Compound & Space group & System & Functional & Remark & Result \\
\hline
Sn₅AsSe₄ & I4/m, tetragonal & - & r2SCAN+rVV10 & metallic, and in good metals electrons carry most of the heat & bulk over shear modulus 2.16; longitudinal sound speed 3.84 km/s; transverse sound speed 2.05 km/s; mean sound speed 2.29 km/s; Debye temperature 230 K; minimum lattice thermal conductivity 0.50 W/(m K) \\
BiSnF₇ & P2₁/c, monoclinic & 119Sn Mössbauer spectrum & r2SCAN meta-GGA & - & isomer shift against CaSnO3 or SnO2 (Sn) -0.33 mm/s; quadrupole splitting (Sn) 0.09 mm/s; field gradient Vzz (Sn) -1.09 ×10²¹ V/m²; field gradient's asymmetry (Sn) 0.57 \\
SrMnCuAs₂ & I4̄m2, tetragonal & - & r2SCAN meta-GGA & - & nearest neighbours (Cu–As) 2.49 Å; nearest neighbours (Mn–As) 2.49 Å; nearest neighbours (Sr–As) 3.33 Å \\
MnInIBr₂ & P2₁/m, monoclinic & - & HSE06 hybrid DFT & - & calculated band gap 2.23 eV \\